Computed values

Task: estimate the DFT-HSE06 result for Zr on Zn's site in ZnInGaO4 in R3m (remark: a further charge may be stable).
Answer: highest stable charge 2 e and lowest stable charge 0.00 e

Task: estimate the DFT (LDA) result for Pca21-phase ZrO2 doped with 3.12% Al and 3.12% Sc (cation-site basis) and containing 1.56% compensating O vacancies (O-site basis) (stress-free, one quasi-random Zr30AlScO63 cell, uniform polarization reversal through the tetragonal structure) (remark: not checked against measurements).
Answer: switching barrier 40.0 meV per formula unit, energy of the reversed state relative to the start, with the dopants left in place 32.3 meV per formula unit and spontaneous polarization (half the charge switched along c) 49.6 μC/cm²

Task: estimate the transition-state theory on HSE06-D3(BJ)//r2SCAN+rVV10 with a ωB97M-V cluster correction result for the etch step (*Si)SiF3 + *Si-F → *Si + *Si + SiF4(g) (SiF4 leaving, with a neighbour's F; once the site has reacted with 2 F2) on mono-F-terminated Si(100)-(2×1) (one F bonded to each dimer atom) (1.18 nm² cell) (remark: r2SCAN+rVV10 missed its lab check on barriers).
Answer: log10 of the rate constant of crossing the barrier in s⁻¹ (25 °C) -12.4, log10 of the rate constant of crossing the barrier in s⁻¹ (250 °C) -1.2 and log10 of the rate constant of crossing the barrier in s⁻¹ (600 °C) 4.7

Q: What does PBEsol + transition-state theory with r2SCAN vibrations give for the Al vacancy on Al-terminated D022 Al3V(101) (ideal cut, lowest-energy termination) (remark: the same calculation in r2SCAN missed its lab check on pure metals' adatoms; a lower form of the defect may exist; this ideal face wouldn't be stable in equilibrium)?
A: The log10 of the defect's own diffusion coefficient in cm²/s at 300 °C (across [010]) is -9.5, the log10 of the surface mass-transport diffusivity δD in cm³/s at 100 °C (across [010], stoichiometric crystal) is -27.1, the log10 of the surface mass-transport diffusivity δD in cm³/s at 300 °C (across [010], stoichiometric crystal) is -20.9 and the log10 of the surface mass-transport diffusivity δD in cm³/s at 400 °C (across [010], stoichiometric crystal) is -19.1.

Task: estimate the transition-state theory on r2SCAN+rVV10 result for the reaction Ru(dmbd)(CO)3 → Ru(dmbd)(CO)2* + CO* (dissociative adsorption; dmbd = 2,3-dimethylbutadiene) on O-precovered Ru(0001) (0.25 ML, hcp hollows, 2×2 overlayer) (1.01 nm² cell) (remark: this method missed its lab check on barriers).
Answer: log10 of the rate constant of crossing the barrier in s⁻¹ (from the adsorbed state, 100 °C) 3.0, log10 of the rate constant of crossing the barrier in s⁻¹ (from the adsorbed state, 200 °C) 5.3, log10 of the rate constant of crossing the barrier in s⁻¹ (from the adsorbed state, 300 °C) 6.7 and log10 of the rate constant of crossing the barrier in s⁻¹ (from the adsorbed state, 400 °C) 7.8

Q: What does DFT-HSE06 give for a complex of one oxygen vacancy and 2 additional fluorine atoms near the boundary between an amorphous Al2O3 film and bixbyite-phase In2O3(001) (0.1 Å into the amorphous Al2O3 from interface 1) (remark: one site in one model; a nearby site is lower; a lower state of another sort isn't counted; a lower structure may be missing; not checked against measurements)?
A: The binding energy (positive if bound) relative to 2 free F atoms (Fermi level at the VBM of bixbyite In2O3) is 4.01 eV, the binding energy (positive if bound) relative to 2 free F atoms (Fermi level at mid-gap of bixbyite In2O3) is 6.61 eV and the binding energy (positive if bound) relative to 2 free F atoms (Fermi level at the CBM of bixbyite In2O3) is 9.21 eV.

Task: estimate the r2SCAN+rVV10 with HSE06 band edges result for a Sb substitutional on Se in As2 Se3 in C2/m, #12 (on the 4i site with 3 As neighbours at a mean 2.58 Å) (remark: this method missed its lab check).
Answer: transition level above valence band (+1/-1) 0.32 eV and transition level below conduction band (+1/-1) 0.74 eV

Q: What does rev-vdW-DF2 give for dissociation of adsorbed AlFI2 into adsorbed AlI2 and an adsorbed F atom on Al-terminated γ-TiAl(110) (remark: this method missed its lab check)?
A: The activation barrier from the adsorbed reactant is 0.52 eV and the energy of the transition state relative to the gas-phase reactant is -1.84 eV.

Q: What does DFT-r2SCAN give for interstitial H in a Ti3AlC(001)/a-HfO2/Ti3AlC(001) stack (0.9 Å from the electrode's outer plane at interface 1, 7.2×10¹³ per cm²) (remark: one site in one model; the oxide holds a little charge at the Fermi level; only its sign was checked against measurements)?
A: The shift of the electron barrier (positive if the effective work function rises) is 0.04 eV.

Task: estimate the rev-vdW-DF2 result for β-brass (CuZn) in Pm-3m (remark: not checked against measurements; has imaginary modes).
Answer: harmonic enthalpy of formation at 298 K -0.088 eV/atom

Q: What does r2SCAN on r2SCAN+rVV10 geometries give for a surface Ti atom (bonded to 5 N, and to Cl of the adsorbate; 0.1 Å below the adsorbate-free surface's top heavy atom; one of 3 alike) beside intact adsorbed BCl3 on clean TiN(100) (coverage 0.86 per nm²)?
A: The Bader charge of Ti (ground state) is 1.82 e, the Bader charge of Ti (with the core hole, counting its charge) is 1.45 e and the range of the initial-state Ti 2p3/2 shifts over the like atoms (highest less lowest) is 0.07 eV.

Q: What does PBE0-D4//rev-vdW-DF2 give for solid Al(C2H6Te)Br3 (C2H6Te has SMILES C[Te]C) (molecular crystal, space group Pbcm, 4 formula units per primitive cell) (remark: the same calculation in rev-vdW-DF2 missed its lab check on differences between like compounds; melting and decomposition are ignored; this method overstates metal-organics' vapor pressures, on average over tenfold)?
A: The log10 of the vapor pressure in Pa (25 °C) is -2.4, the log10 of the vapor pressure in Pa (75 °C) is 0.2, the log10 of the vapor pressure in Pa (125 °C) is 2.2, the log10 of the vapor pressure in Pa (175 °C) is 3.7 and the sublimation temperature at a vapor pressure of 1 Torr is 395 K.

Q: What does r2SCAN on HSE06 geometries give for a vacancy of Ga in beta-Ga2O3 in C2/m (charge +1, spin 1, on the Ga site with 4 O at a mean 1.84 Å, about C1 symmetry, nucleus: O with 1 O at 1.31 Å and 1 Ga at 2.17 Å, 6.56 Å from the atom with the most spin) (remark: a lower, rearranged state exists; the state is in doubt)?
A: The quadrupole coupling eQVzz/h of ¹⁷O is 15.5 MHz and the net spin on the atom (in its Voronoi cell) is 0.561 electrons.

Task: estimate the DFT-r2SCAN result for an In atom (bonded to 6 O; 3.76 Å from the defect) at an O vacancy (charge 0; the missing O was bonded to 3 In; nearest metals In at 1.7 Å, In at 2.0 Å, In at 2.1 Å, In at 3.7 Å and In at 3.7 Å) in amorphous In-Ga-O with In:Ga = 3:1 (remark: not checked against measurements; a learned potential made the glass; the structure isn't a minimum in HSE06; it may ionize in a larger cell; with the core hole its sign may differ).
Answer: initial-state In 1s binding-energy shift (relative to its element's mean in the defect-free film) 0.08 eV and initial-state In 1s binding-energy shift (relative to the same atom without the defect) 0.07 eV

Q: What does B3LYP-D4/C-PCM with no outer waters give for [MoO2Cl(OH)2]²⁻ dissolved in water (trigonal bipyramidal, doublet)?
A: The highest harmonic wavenumber is 3773 cm-1.

Task: estimate the r2SCAN+rVV10 result for the reaction Si-CH3 + HBr → Si-Br + CH4 of one molecule with one Si-CH3 bond in amorphous hydrogenated silicon carbonitride (a-SiCN:H) containing 39 at.% hydrogen (Si36N22C28H54 model) (at one 1.87 Å bond picked for a low product, with the attacked Si bonded to 2 N and 2 C, and the leaving C to 3 H and 1 Si at angles of 110°, 111° and 113° to the bond) (remark: barely checked against measurements; the glass is a bond-switching model; probably about 0.2 eV too low, to judge by coupled cluster on molecules).
Answer: transition-state energy (relative to the free gas and the empty glass) 0.77 eV and activation barrier (from the molecule's lowest state beside the bond) 0.51 eV

Task: estimate the PBE0-D3(BJ)//ωB97X-D3(BJ) result for the gas-phase dissociative ionization e⁻ + TiCl3(NMe2) → TiCl2(NMe2)⁺ + Cl + 2 e⁻ (remark: not checked against measurements).
Answer: thermochemical threshold energy at 0 K 11.68 eV

Task: estimate the rev-vdW-DF2//r2SCAN+rVV10 result for the reaction O-H* + HfCpCl3 → O-HfCl3* + CpH (HfCpCl3 = trichloro(cyclopentadienyl)hafnium) at a full inhibitor layer of bis(dimethylamino)dimethylsilane (bound by SiMe2(NMe2)2 + H* → SiC4H12N* + C2H7N; 1.7 per nm²), less one molecule per cell, on amorphous HfO2 surface with an OH density of 6.7 nm⁻² (1.19 nm² cell) (remark: not checked against measurements; one patch of a glass that a learned potential made; other bonds change too).
Answer: reaction energy (from the separated reactants to the separated products) -0.53 eV

Q: What does r2SCAN with HSE06 band edges give for a P substitutional on N in beta-Si3N4 (on the 6h site with 3 Si neighbours at a mean 1.74 Å) (remark: the host's gap may be too narrow)?
A: The transition level above valence band (+1/0) is 0.96 eV, the transition level below conduction band (+1/0) is 4.80 eV, the transition level above valence band (0/-2) is 5.10 eV and the transition level below conduction band (0/-2) is 0.67 eV.

Q: What does RPBE//r2SCAN+rVV10 give for the etch step (*O)2Si(OH)2 + H2O(g) → (*O)Si(OH)3 + *OH (H2O breaking the Si-O back bond, with a neighbouring group of the surface as the proton's relay) on SiO2(0001) (α-quartz, 9.7 geminal SiOH/nm²) (1.44 nm² cell) (remark: not checked against measurements)?
A: The adsorption energy before reaction (negative if bound) is -0.23 eV, the reaction energy (from the separated reactants to the product) is 1.36 eV and the reaction energy (from the separated reactants to the product, at the best site found) is 0.50 eV.

Task: estimate the DFT-PBEsol result for GaN (wurtzite), B content 4.17% of cation sites (stress-free, one quasi-random Ga46B2N48 cell) (remark: not checked against measurements).
Answer: electromechanical coupling kt² 1.3 %

Q: What does PBEsol + defect scattering theory give for the C interstitial in Al3 Zr1 in I4/mmm, #139 (D023 structure) (remark: not checked against measurements)?
A: The residual resistivity in the dilute limit (averaged over directions) is 12.3 μΩ cm per at.%.

Q: What does RPBE ΔSCF on r2SCAN+rVV10 geometries give for a surface Ir atom (bonded to 9 Ir, and to O of the adsorbate; 0.1 Å above the adsorbate-free surface's top heavy atom; one of 2 alike) beside the adsorbed product of the step MoO2Cl2 → MoO2Cl* + Cl* on bare Ir(111) (coverage 0.98 per nm²) (remark: its lab check passed, but had no case like this; the product may have lower forms)?
A: The core-level Ir 4f7/2 binding energy (from the Fermi level, calibrated to one measured line) is 60.67 eV and the core-level Ir 4f7/2 binding-energy shift (relative to the substrate's own line) is -0.14 eV.

Task: estimate the DFT (LDA) result for Ga0.75Sc0.25N (wurtzite), In content 2.08% of cation sites (stress-free, one quasi-random Ga35Sc12InN48 cell) (remark: the same calculation in r2SCAN+rVV10 missed its lab check).
Answer: optical permittivity perpendicular to c 6.08 and optical permittivity along c 6.26

Task: estimate the transition-state theory with Eckart tunneling on PBE0-D3(BJ)//ωB97X-D3(BJ) result for the gas-phase formation of Zn(C2H5)(CH3O) and C2H6 from Zn(C2H5)2 and CH3OH by protonolysis (remark: the same calculation in ωB97M-V missed its lab check on rates).
Answer: log10 of the rate constant in cm³ molecule⁻¹ s⁻¹ (100 °C, high-pressure limit) -21.3, log10 of the rate constant in cm³ molecule⁻¹ s⁻¹ (200 °C, high-pressure limit) -19.9, log10 of the rate constant in cm³ molecule⁻¹ s⁻¹ (300 °C, high-pressure limit) -18.9 and log10 of the rate constant in cm³ molecule⁻¹ s⁻¹ (400 °C, high-pressure limit) -18.1

Task: estimate the transition-state theory with Eckart tunneling on PW6B95-D3(BJ)//ωB97X-D3(BJ) result for the gas-phase silylation Al(CH3CH(CH3)O)(CH3)2 + SiH4 → Al(CH3CH(CH3)O)(SiH3)(CH3) + CH4 (remark: not checked against measurements).
Answer: log10 of the rate constant in cm³ molecule⁻¹ s⁻¹ (100 °C, high-pressure limit) -33.1, log10 of the rate constant in cm³ molecule⁻¹ s⁻¹ (200 °C, high-pressure limit) -29.1, log10 of the rate constant in cm³ molecule⁻¹ s⁻¹ (300 °C, high-pressure limit) -26.4 and log10 of the rate constant in cm³ molecule⁻¹ s⁻¹ (400 °C, high-pressure limit) -24.4

Task: estimate the ωB97M-V//PBE0-D3(BJ) result for the gas-phase reaction Nb(NMe2)5 + H2O → Nb(NMe2)4(OH) + HNMe2 (remark: not checked against measurements).
Answer: reaction enthalpy at 298 K -45.6 kJ/mol, Gibbs energy of reaction at 298 K and 1 bar -60 kJ/mol, Gibbs energy of reaction at 500 K and 1 bar -69 kJ/mol and Gibbs energy of reaction at 700 K and 1 bar -77 kJ/mol

Q: What does PBE0-D3(BJ)//ωB97X-D3(BJ) give for PtCl(CO)⁻ formation by electron attachment to gas-phase PtCl2(CO) with loss of a neutral chlorine atom (remark: not checked against measurements)?
A: The thermochemical threshold energy at 0 K is -0.92 eV.

Task: estimate the LDA + Kubo-Greenwood on PBEsol geometries result for P randomly substituted for Si in Si2 Ti1 in Fddd, #70 (11.9 per 100 lattice sites, or 18% of the Si sites, atoms at rest, averaged over directions) (remark: not checked against measurements; over 15% unsure, as the sampled cells differ; the extrapolation to zero broadening is over 20% unsure).
Answer: residual resistivity 17.2 μΩ cm and residual resistivity per defect concentration 1.4 μΩ cm per % of sites

Q: What does PBEsol ΔSCF on r2SCAN geometries give for N on O's site next to a vacancy of O in wurtzite ZnO in P63mc (charge -1, atom: Zn with 1 N at 1.91 Å and 2 O at 2.02 Å, 1.8 Å from the defect) (remark: such values missed their lab check, which had only other elements)?
A: The core-level Zn 2p binding-energy shift (relative to the perfect crystal) is -0.42 eV.

Task: estimate the DFT-HSE06 result for free-standing 1T-SnSe2 ML with O2 in place of one Se atom (remark: the same atoms are lower as another defect; such values missed their lab check).
Answer: transition level above valence band (+2/0) 0.26 eV, transition level below conduction band (+2/0) 1.26 eV and transition level relative to the vacuum level (+2/0) -6.32 eV

Task: estimate the DFT-r2SCAN result for interstitial O in amorphous In-Ga-Zn oxide (In:Ga:Zn = 4:1:1) (at a site where it rests at charge 0 as a peroxide ion, with O bonded to Zn at 2.01 Å, In at 2.21 Å, In at 2.65 Å, and O bonded to In at 2.20 Å, In at 2.26 Å) (remark: a learned potential made the glass; not checked against measurements, and a related check on crystals missed; a single hole may be bound too weakly; one site in one model; includes a lasting rearrangement of the glass).
Answer: transition level below conduction band (0/-1) -0.11 eV, transition level below conduction band (-1/-2) 0.44 eV, transition level above valence band (0/-1) 1.39 eV and transition level above valence band (-1/-2) 0.84 eV